DFT results

r2SCAN-D4/SMD//B3LYP-D4 run on the aqueous cleavage of the Si-O bond of Si(OSiH3)2(CH3)-OSiH3 (a cluster model of a low-k organosilicate) by H2F3⁻, 3 further explicit waters, etchant at 1 mol/L, associative path (remark: this method missed its lab check; in ωB97M-V/SMD it lies below a neighboring minimum, so is no barrier from that side) finished: ΔG‡ of TS2 (Si–O scission with 2 H transfers, 25 °C) measured from the separated reactants = 52.1 kJ mol⁻¹
r²SCAN run on ruthenium metal [P6_3/mmc], freestanding (11-20) thin film (t = 0.95 nm), 7 atomic layers thick, [0001] transport at 300 K, states projected onto atom-centered spheres (remark: magnetic here, unlike the bulk, perhaps spuriously; functionals differ widely on its moments) finished: fraction of the ballistic conductance carried by layer 1 from the top = 17.3 %, fraction of the ballistic conductance carried by layer 2 from the top = 14.0 %, fraction of the ballistic conductance carried by layer 3 from the top = 12.8 %, fraction of the ballistic conductance carried by layer 4 from the top = 11.8 %
HSE06 (relaxed in HSE06) run on nitrogen-on-oxygen substitutional defect in amorphous indium-gallium-zinc oxide (In:Ga:Zn molar ratio of 4:1:1), fourfold-coordinated O site, originally 1.98 Å from Ga, 2.05 Å from Zn, 2.11 and 2.21 Å from two In, Fermi level at the bottom of the conduction band, ½N2 and ½O2 as references (remark: a learned potential made the glass; not checked against measurements, and a related check on crystals missed; one site in one model; may include the glass's own relaxation; includes a lasting rearrangement of the glass) finished: formation energy in charge state +1 = 5.07 eV
transition-state theory on optB88-vdW//r2SCAN+rVV10 run on amorphous MoO3 with 4.1 OH per nm² (a model of molybdenum's native oxide), reaction [C2H3O2]* + Hf(NMe2)4 → NMe2* + [C2H3O2]Hf(NMe2)3* (Hf(NMe2)4 = tetrakis(dimethylamido)hafnium) at a full inhibitor layer of acetic acid (bound by AcOH + OH* → C2H3O2* + H2O; 4.1 per nm²), 1.46 nm² cell, gas at 10 Pa (remark: not checked against measurements; a lower path may exist; from a constrained structure, not a true saddle; one patch of a glass that a learned potential made; the reference layer relaxed to a lower form; with estimated vibrations) finished: common logarithm of the rate coefficient for the reverse process (per second) at 250 °C = 12.2
r2SCAN+rVV10 run on wurtzite AlN with O on 6.25% of the anion sites and compensating vacancies on 2.08% of the cation sites, (0001) film at +3% biaxial strain, Al47N45O3 cell finished: unit-cell volume per cation site = 21.54 Å3, c/a = 1.522, average internal parameter u = 0.3917, in-plane film stress, averaged over the two in-plane directions (tensile > 0) = 12.2 GPa
rev-vdW-DF2 run on PdAl [P2_13] finished: phonon cutoff frequency ν_max, excluding LO–TO splitting = 351 cm-1, zero-point energy = 0.037 eV/atom, vibrational entropy S_vib(298 K), per mol f.u. = 58.8 J/(mol K)
r²SCAN run on indium gallium zinc oxide [P2/m], complex formed by interstitial hydrogen and a lithium-on-zinc substitution (H_i–Li_Zn), ordered cation arrangement, most stable geometry at each charge q (remark: not checked against measurements) finished: algebraically smallest eigenvalue of P_ij, the elastic dipole tensor, in the 0 charge state (positive if the crystal expands) = -3.5 eV, middle principal value of the elastic dipole tensor P_ij at q = 0 (positive = expands the crystal) = -0.7 eV, maximum eigenvalue of the elastic dipole tensor P_ij for q = 0 (positive = expansive) = 3.1 eV
rev-vdW-DF2//r2SCAN+rVV10 run on thiophene adsorbed on bare anatase TiO2(101), undissociated, 0.86 molecules/nm² (remark: not checked against measurements) finished: E_ads (negative for stable adsorption) = -0.56 eV
HSE run on hafnium zirconate [Pc], oxygen interstitial (O_i), polar orthorhombic phase, Hf and Zr in alternate (001) planes, charge +1, spin 1/2, about C1 symmetry, nucleus: O with 2 Zr at 2.04 to 2.21 Å and 1 Hf at 2.14 Å, 2.45 Å from the atom with the most spin (remark: this charge is never the stable one) finished: ¹⁷O principal hyperfine coupling constant (smallest in magnitude) = 2.03 MHz, ¹⁷O A-tensor eigenvalue of intermediate magnitude = 2.37 MHz, largest-magnitude principal value of the ¹⁷O hyperfine tensor = -17.5 MHz, core-polarisation term of the isotropic ¹⁷O HFCC = 5.26 MHz
PBE0-D4//rev-vdW-DF2 run on gaseous NbCl5 in the saturated vapor over solid Nb2Cl10, molecular solid, space group: C2/m, formula units per primitive cell: 3 (remark: the same calculation in rev-vdW-DF2 missed its lab check on differences between like compounds; melting and decomposition are ignored) finished: mole fraction at T(P_vap = 1 Torr) = 1
ωB97X-D3(BJ) run on the product complex of the gas-phase reaction Hf(CH3O)(MeCp)2(CH3) + Si(NH2)4 → Hf(CH3O)(MeCp)2(NH2) + Si(CH3)(NH2)3, singlet; second reactant: a molecular model of an amino group; surface modeled: silicon nitride finished: relative entropy at 298 K and 1 bar (vs. separated reactants) = -159.2 J/(mol K), sum of Hirshfeld charges on the atoms of the first reactant = 0.12 e
scalar-relativistic r2SCAN run on C + Mo system (two neutral atoms in free space), state: lowest found, energy reference: free atoms (remark: not checked against measurements) finished: interaction energy at a separation of 0.125 Å = 11572.5 eV, interaction energy at a separation of 0.15 Å = 8360.4 eV, interaction energy at a separation of 0.2 Å = 4906.2 eV, interaction energy at a separation of 0.25 Å = 3162.2 eV, interaction energy at a separation of 0.3 Å = 2095.1 eV, interaction energy at a separation of 0.35 Å = 1427.2 eV